{"compound": "θ-Al2O3", "space_group": "C2/m, monoclinic", "system": "Hf_{Al}–V_{Al} complex, charge -1, spin 1/2, on the Al site with 4 O at a mean 1.77 Å and the Al site with 6 O at a mean 1.93 Å, about Cs symmetry, nucleus: O with 2 Al at 1.89 to 1.90 Å, with the most spin", "method": "r2SCAN on HSE06 geometries", "CQ(¹⁷O) [MHz]": -14.8, "Voronoi atomic spin population ρ [electrons]": 0.862}
{"compound": "o-HfO2", "space_group": "Pca2_1, orthorhombic", "system": "Si_{Hf}–Si_{Hf} complex, charge -1, spin 1/2, about C1 symmetry, nucleus: O with 2 Si at 1.69 to 1.81 Å and 1 Hf at 2.53 Å, 1.69 Å from the atom with the most spin", "method": "PBEsol on HSE06 geometries", "remark": "this charge is never the stable one; the electron may be partly the host's own; the sign means little, as η is near 1", "CQ(¹⁷O) [MHz]": -4.78}